## 4H-silicon carbide, defect pair of a Si vacancy defect and a F atom occupying a C lattice site, 4H polytype, charge +1, spin 1, on the hexagonal site of Si and the quasi-cubic site of C, about Cs symmetry, nucleus: Si with 4 C at 1.83 to 1.91 Å, 1.83 Å from the atom with the most spin, mean of 2 alike, the lower in isotropic coupling's size of 2 such
HSE06 hybrid DFT results
remark: the isotropic part lacks core polarization
²⁹Si isotropic hf coupling (A<sub>xx</sub> + A<sub>yy</sub> + A<sub>zz</sub>)/3: 12.2 MHz
²⁹Si anisotropic HFCC A<sub>aniso</sub> (A∥ = A<sub>iso</sub> + 2A_aniso): -0.29 MHz

## gas-phase dissociative ionization e⁻ + SiH3(hfac) → SiH2(hfac) + H⁺ + 2 e⁻, hfac: hexafluoroacetylacetonato
r2SCAN-D4//ωB97X-D3(BJ) results
remark: not checked against measurements
thermodynamic threshold (T = 0 K): 15.12 eV

## AlAs (aluminum arsenide) in #216, S_As at the ISF on the (111) plane, charge +1
r2SCAN meta-GGA results
remark: not checked against measurements
dopant segregation energy at the site closest to the fault plane, taken from the side of the polar fault with the lower dopant energy, negative values meaning segregation is favored: 0.026 eV
minimum segregation energy over sites near the planar fault, for the side of the polar fault on which the defect has the lower energy, negative if bound to the fault: 0.004 eV

## the gas-phase reaction Cu(thd)2 + NH3 → Cu(NH2)(thd) + Hthd, thd: 2,2,6,6-tetramethyl-3,5-heptanedionato
ωB97M-V//PBE0-D3(BJ) results
remark: not checked against measurements
enthalpy of reaction at 298 K: 112.3 kJ/mol
ΔG<sub>rxn</sub> at 298 K and 1 bar: 95 kJ/mol
ΔG<sub>rxn</sub> at 500 K and 1 bar: 81 kJ/mol
ΔG<sub>rxn</sub> at 700 K and 1 bar: 66 kJ/mol

## V,N-codoped monoclinic Hf<sub>0.5</sub>Zr<sub>0.5</sub>O<sub>2</sub> (P21/c) with V on 6.25% of cation sites and N on 3.12% of anion sites, stress-free, one quasi-random Hf15Zr15V2O62N2 cell
r2SCAN+rVV10 results
remark: not checked against measurements
min(a<sub>pc</sub>, b<sub>pc</sub>, c<sub>pc</sub>): 5.106 Å
intermediate edge length of the pseudocubic cell: 5.176 Å
max(a<sub>pc</sub>, b<sub>pc</sub>, c<sub>pc</sub>): 5.280 Å

## elementary step star-C4(ads) → CCC(ads) + C(ads) on the Si termination of NbSi<sub>2</sub>(10-12), star-C4: three bare carbon atoms around a fourth
harmonic transition-state theory on rev-vdW-DF2 results
remark: this method missed its lab check on barriers; the surface itself rearranges; a lower minimum than the products' lies just after the saddle
common logarithm of the rate constant of the back reaction in s⁻¹ per site, at 300 °C and unit coverages: 5.5

## barium- and tantalum-doped TiO<sub>2</sub> anatase (1 Ba and 2 Ta in place of titanium in 8 formula units), lowest arrangement found, stress-free
DFT-LDA results
remark: the same calculation in r2SCAN+rVV10 missed its lab check; the rutile cell is probably only metastable; the rutile cell is partly reconstructed; these methods wrongly put other TiO2 phases below rutile
energy relative to rutile: -147.2 meV per formula unit

## an isolated pair of neutral N and Sc atoms, lowest electronic state found, classical scattering by the repulsive part of the potential, Sc striking N at rest, by laboratory energy
scalar-relativistic r2SCAN results
remark: not checked against measurements; the basis may hold a barely bound electron too tightly
nuclear stopping power per unit atomic number density at 1263 eV: 532 eV Å²
nuclear stopping power per unit atomic number density at 4210 eV: 793 eV Å²
nuclear stopping power per unit atomic number density at 12629 eV: 945 eV Å²